Computed values

Compound & Symmetry & System & Theory & Remark & Result \\
\hline
Co3NiAl2 & Cm & - & MACE-MPA-0 (machine-learned potential) & - & lowest optical phonon at the zone centre (negative if imaginary) 99.59 cm⁻¹ \\
LiC2N3 & Cmcm & - & rVV10 & without LO-TO splitting & top optical phonon 2281 cm-1 \\
SbSc₄SnTe₂ & P2/m & - & r2SCAN & - & volume 25.6 Å³/atom \\
pseudocubic Si3P4 & P-43m & - & PET-OMat-S (machine-learned potential) & - & bulk modulus 71 GPa \\
CrS & P6₃/mmc & on the lattice of CrSe & MS0 & doubtful & mean Fermi velocity 2.804 10⁵ m/s \\
HfO₂ & Pbcn & +0.75% uniaxial strain along [001] & SevenNet-0 (machine-learned potential) & - & energy relative to the unstrained cell 0.454 meV/atom; uniaxial stress, positive in tension 1.566 GPa \\
AlYZn₂ & P6₃/mmc & - & HSE06 & - & elastic constant C33 100.1 GPa; elastic constant C44 59.78 GPa; Poisson's ratio (Hill average) 0.238; longitudinal speed of sound in a polycrystal 5.050 km/s; transverse speed of sound in a polycrystal 2.962 km/s; elastic Debye temperature 365.3 K \\
Heusler AlCo₂Zr & - & on the lattice of ZrCo2Ga & r2SCAN & - & elastic constant C12 117.8 GPa; elastic constant C44 101.7 GPa; largest spin moment on one atom 0.791 μB; Poisson's ratio (Hill average) 0.270; longitudinal speed of sound in a polycrystal 6.474 km/s; transverse speed of sound in a polycrystal 3.632 km/s \\
AlB₂LuO₆ & R-3 & +2.4% biaxial strain in the (0001) plane, other dimensions held & r2SCAN & - & calculated band gap 6.30 eV \\
Na5FCl4 & I4/mmm & - & SevenNet-l3i5+D3(BJ) (machine-learned potential) & - & energy of formation -2.02 eV/atom \\
ordered In₀.₂₅Al₀.₅Ga₀.₂₅Sb₀.₇₅As₀.₂₅ & Pm & +2% biaxial strain in the (001) plane, other dimensions held & PBEsol+D3(BJ) & - & calculated band gap 0.00 eV \\
Fe₂NbZr₃ & P4/mmm & on the lattice of Ti3NbFe2 & r2SCAN & - & density of states within about 0.2 eV of the Fermi level 0.525 states/eV per atom; shear modulus (Hill average) 76.44 GPa; Young's modulus (Hill average) 210.3 GPa; elastic constant C11 445.0 GPa; elastic constant C12 202.6 GPa; elastic constant C13 239.2 GPa \\
AuO₈P₃ & C2/m & - & SCAN+rVV10 & - & onset of strong absorption (10 per μm) 5.708 eV; reflectance at 589 nm 7.383 %; refractive index at 589 nm 1.746; extinction coefficient at 589 nm 0.000; refractive index at 193 nm 2.031; extinction coefficient at 193 nm 0.259 \\
Ir3PtCu2 & P4mm & - & BEEF-vdW & - & volume 14.1 Å³/atom \\
BaH₆Si & Fm-3m & - & PET-MAD-S 1.6 (machine-learned potential) & without LO-TO splitting & top optical phonon 2107 cm-1 \\
CoNa₂S₂ & Ibam & - & HISS & doubtful: it relaxed to a cell whose proportions differ from the given one's by over 8% & volume 21.1 Å³/atom \\